Simulation summary

[GGA-PBE] rhombohedral perovskite LaGaO3, Zn_Ga, on 1 of 6 sublattice sites: substitution energy = 2.77 eV
[MACE-MPA-0+D3(BJ) (machine-learned potential)] WSeTe in No. 186, I_Te, on 1 of 8 sublattice sites: substitution energy = 0.08 eV
[GGA-PBEsol] Ga5AlN3P3 in No. 156, Si_N (next to 3 Al and 1 Ga), on 1 of 9 sublattice sites (remark: doubtful): substitution energy = 2.46 eV
[PBE+D3(BJ)] InGaSSe in No. 156, Zn_Ga (next to 1 Ga and 3 S), on 1 of 8 sublattice sites: substitution energy = 0.59 eV
[MACE-MPA-0 (machine-learned potential)] TiSe2, V substituting for Ti in a sheet, 1 in 12: substitution energy = 1.28 eV
[PET-OMAD-S (machine-learned potential)] Mo3ReS5Se3 in No. 6, As_Se (site 2 of 3), on 1 of 6 sublattice sites (remark: doubtful: it includes the strain energy of another functional's geometry): substitution energy = 0.41 eV
[GGA-PBE] Ge3Si3N8 in No. 44, S_N (site 4 of 4), on 1 of 16 sublattice sites: substitution energy = 3.49 eV
[PET-MAD-S 1.6 (machine-learned potential)] yttrium scandium nitride YSc2N3 in No. 12, Al_Sc, on 1 of 10 sublattice sites: substitution energy = 2.59 eV
[PET-OMat-S (machine-learned potential)] Mg3Zn5O8 in Pm, Y substituting for Mg (site 2 of 3), 1 in 6: substitution energy = -0.75 eV
[PET-OMAD-S (machine-learned potential)] indium gallium nitride InGaN2 in No. 115, Sn_In, ε_biaxial = -0.5%, strain plane (001) in the ordered-cell basis, doping level 1/8: substitution energy = -0.03 eV
[PBE+D3(BJ)] W4S7Se in No. 156, Fe_W (site 1 of 4), on 1 of 16 sublattice sites: substitution energy = 2.69 eV
[optB88-vdW] zirconium titanium sulfide ZrTiS4 in No. 164, Nb_Zr, on 1 of 4 sublattice sites (remark: doubtful: it includes the strain energy of another functional's geometry): substitution energy = 1.67 eV
[MACE-MPA-0 (machine-learned potential)] rock-salt ThN in No. 225, S_N, on 1 of 16 sublattice sites: substitution energy = 0.38 eV
[GGA-PBE] YScAlN3 in P3m1, C substituting for N (next to 3 Al and 3 Sc), 1 in 12: substitution energy = 3.46 eV
[r²SCAN] Al2H3P3O9 in P63/m, F substituting for O (2-fold site), 1 in 18 (remark: doubtful: it includes the strain energy of another functional's geometry): substitution energy = 2.08 eV
[DFT-LDA] silver indium gallium telluride Ag2InGaTe4 in No. 82, Sn_Ga, on 1 of 4 sublattice sites (remark: doubtful): substitution energy = 0.86 eV
[GGA-PBEsol] RuIr intermetallic in No. 166, Ni_Ru, on 1 of 16 sublattice sites: substitution energy = 0.23 eV
[revPBE+D3(BJ)] Al5P3As2 in No. 160, Sb_As (site 1 of 2), on 1 of 6 sublattice sites (remark: doubtful: it includes the strain energy of another functional's geometry): substitution energy = 1.09 eV
[DFT-LDA] Si4Ge3C in No. 215, P_Si, on 1 of 16 sublattice sites (remark: doubtful: it includes the strain energy of another functional's geometry): substitution energy = 0.31 eV
[r²SCAN] delta′-NbN in P63/mmc, C substituting for N, 1 in 18 (remark: doubtful: it includes the strain energy of another functional's geometry): substitution energy = 1.31 eV
[r²SCAN] Zr2CN in No. 166, Cl_N, on 1 of 7 sublattice sites: substitution energy = 3.01 eV
[r²SCAN+D3(BJ)-ATM] ZrGeTe4 in No. 36, Bi_Te (site 1 of 4), on 1 of 24 sublattice sites (remark: doubtful): substitution energy = 0.98 eV
[PET-OMat-S+D3(BJ) (machine-learned potential)] In2Ga2SSe3 in No. 156, Hg_Ga (next to 1 Ga and 3 Se), on 1 of 8 sublattice sites: substitution energy = 1.19 eV
[PBE+D3] zinc-blende AlP, N_P, on 1 of 16 sublattice sites (remark: doubtful: it includes the strain energy of another functional's geometry): substitution energy = -0.39 eV